We ran HSE on the lanthanum–oxygen complex (La_{Al}–O_{i}) in alpha-Al2O3 (charge +1, spin 1/2, about C1 symmetry, nucleus: La with 11 O at 2.12 to 3.04 Å, part of the defect, 2.56 Å from the atom with the most spin) (remark: the isotropic part lacks core polarization) and found that its ¹³⁹La isotropic hyperfine coupling constant is -22.0 MHz and its ¹³⁹La dipolar hyperfine term A_dip (A∥ = A_iso + 2A_dip) is -1.15 MHz.
When Ce on Ga's site in GaAl3P4 (P-43m) (an ordered alloy) is calculated with r²SCAN, the cerium Bader net charge at a total defect charge of +1 is 1.74 e and the cerium Bader net charge at a total defect charge of 0 is 1.66 e.